First-principles data

At the RPBE//r2SCAN+rVV10 level, the reaction AlCl2* + F* + SiCl4(g) → AlCl3* + SiFCl3(g) at a top Al atom (originally bonded to 5 F) on α-AlF₃(11-20) surface (in-plane supercell area: 1.39 nm2) (remark: not checked against measurements; a state may be metastable) shows a ΔE_uptake of the ligand of 0.64 eV.
According to RPBE//r2SCAN+rVV10, the reaction Mg* + Cl* + iPrOH(g) → Mg(OiPr)* + HCl(g) at a top Mg atom (originally bonded to 5 Cl) on MgCl₂(10-14) (in-plane supercell area: 1.56 nm2) (remark: not checked against measurements) has a ΔE_uptake of the ligand of 0.97 eV.
At the RPBE//r2SCAN+rVV10 level, the reaction ZrH3* + F* + SiH4(g) → ZrH4* + SiH3F(g) at a top Zr atom (originally bonded to already come out onto the surface, 6.4 Å from its site, and has 6 F) on fluorinated (-111) surface of monoclinic ZrO₂ with 18.0 F atoms per nm² (for a reconstructed variant of the surface, lateral cell area 1.33 nm²) (remark: not checked against measurements; includes a rearrangement of the surface; the surface has many rebuilt forms, and lower ones may exist; the surface is metastable, as it has a lower form) shows a ΔE_uptake of the ligand of 1.03 eV.
At the RPBE//r2SCAN+rVV10 level, the reaction GaCl3* + PMe3(g) → GaCl3(PMe3)* at a top Ga atom (originally bonded to 3 O) on pristine β-Ga₂O₃(010) (in-plane supercell area: 1.37 nm2) (remark: not checked against measurements; a state may be metastable; the surface is metastable, as it has a lower form) shows a ΔE_uptake of the ligand of -0.29 eV.
According to HSE06-D3(BJ)//r2SCAN+rVV10, the reaction In* + F* + HNMe2(g) → In(NMe2)* + HF(g) at a top In atom (originally bonded to 3 O and 3 F) on fluorinated (111) surface of cubic bixbyite In₂O₃, 3.4 F atoms/nm² (in-plane supercell area: 1.78 nm2) (remark: not checked against measurements) has a ΔE_uptake of the ligand of 0.65 eV.
According to RPBE//r2SCAN+rVV10, the reaction Al(hfac)* + Hhfac(g) → Al(hfac)2* + H* (on O) at a top Al atom (originally bonded to 3 O) on bare amorphous Al2O3 (1.11 nm² cell) (remark: not checked against measurements; a state may be metastable; crowded by its periodic images; one patch of a glass that a learned potential made) has a ΔE_uptake of the ligand of -0.50 eV.
At the rev-vdW-DF2//r2SCAN+rVV10 level, the reaction Ga* + F* + SiCl4(g) → GaCl* + SiFCl3(g) at a top Ga atom (originally bonded to 5 F) on amorphous-state GaF₃ (in-plane supercell area: 1.39 nm2) (remark: not checked against measurements; one site of one small amorphous model) shows a ΔE_uptake of the ligand of -0.86 eV.
At the ωB97M-V//r2SCAN+rVV10 level, the reaction Si* + Hhfac(g) → Si(hfac)* + H* (on O) at a top Si atom (originally bonded to 4 O) on amorphous SiO2 with 1.4 free OH per nm² (1.45 nm² cell) (remark: not checked against measurements; a state may be metastable; one patch of a glass that a learned potential made; the site is in a strained three-membered ring; the surface is metastable, as it has a lower form) shows a ΔE_uptake of the ligand of -1.46 eV.
According to RPBE//r2SCAN+rVV10, the reaction Ru* + HCOOH(g) → Ru(HCOO)* + 0.5 H2(g) at the added Ru atom (originally bonded to 3 Ru) on Ru(0001) (one adatom) (in-plane supercell area: 1.57 nm2) (remark: not checked against measurements; its electronic state is in doubt) has a ΔE_uptake of the ligand of -0.70 eV.
According to RPBE//r2SCAN+rVV10, the reaction La* + F* + SiH4(g) → LaH* + SiH3F(g) at a top La atom (originally bonded to 9 F) on LaF₃(0001) (in-plane supercell area: 1.33 nm2) (remark: not checked against measurements) has a ΔE_uptake of the ligand of 0.83 eV.
According to ωB97M-V//r2SCAN+rVV10, the reaction AlI2* + F* + SiI4(g) → AlI3* + SiFI3(g) at a top Al atom (originally bonded to 4 F and 2 O) on amorphous AlOF (in a rebuilt form of the surface, 1.39 nm² cell) (remark: not checked against measurements; a state may be metastable; one site of one small amorphous model) has a ΔE_uptake of the ligand of 0.95 eV.
At the RPBE//r2SCAN+rVV10 level, the reaction Zr* + pyridine(g) → Zr(py)* (py = pyridine) at the added Zr atom (originally bonded to 6 F) on β-ZrF₄(100) carrying one extra ZrF₄ formula unit (in-plane supercell area: 1.54 nm2) (remark: not checked against measurements) shows a ΔE_uptake of the ligand of -1.05 eV.
According to r2SCAN+rVV10, the reaction Ni(dmae)* + Cl* + Hdmae(g) → Ni(dmae)2* + HCl(g) (dmae = 2-dimethylaminoethoxide) at a top Ni atom (originally bonded to 5 Cl) on NiCl₂(10-14) (in-plane supercell area: 1.44 nm2) (remark: not checked against measurements) has a ΔE_uptake of the ligand of -0.36 eV.
According to RPBE//r2SCAN+rVV10, the reaction Ti(OCH3)* + CH3OH(g) → Ti(OCH3)2* + H* (on O) at a top Ti atom (originally bonded to 5 O) on bare (110) surface of rutile TiO₂ (in-plane supercell area: 1.15 nm2) (remark: not checked against measurements; a state may be metastable; sensitive to the slab's thickness) has a ΔE_uptake of the ligand of 0.90 eV.
At the r2SCAN+rVV10 level, the reaction Y(CH3)* + F* + Al(CH3)3(g) → Y(CH3)2* + AlF(CH3)2(g) at a top Y atom (originally bonded to 8 F) on YF₃(010) (in-plane supercell area: 1.66 nm2) (remark: not checked against measurements) shows a ΔE_uptake of the ligand of 0.85 eV.
At the ωB97M-V//r2SCAN+rVV10 level, the reaction Zn(acac)* + Cl* + Hacac(g) → Zn(acac)2* + HCl(g) at a top Zn atom (originally bonded to 4 Cl) on δ-ZnCl₂(100) surface (in-plane supercell area: 1.82 nm2) (remark: not checked against measurements) shows a ΔE_uptake of the ligand of 0.49 eV.